When Cu4Mg4As3P (space group I4mm, No. 107) is calculated with HSE06, the mixing enthalpy with respect to P4/nmm MgCuAs and P4/nmm MgCuP is 3.454 meV/atom.